Q: What does r2SCAN give for an O atom (bonded to 2 Ga and 1 Zn; 2.58 Å from the defect) at an O vacancy (charge 0; the missing O was bonded to 1 In, 1 Ga and 2 Zn; nearest metals Ga at 1.5 Å, In at 1.9 Å, Zn at 2.2 Å, Zn at 2.5 Å and In at 3.5 Å) in amorphous InGaZnO4 (cooled at 270 K/ps) (remark: such values missed their lab check; a learned potential made the glass)?
A: The quadrupole coupling C_Q of ¹⁷O is 6.00 MHz and the field-gradient asymmetry η is 0.58.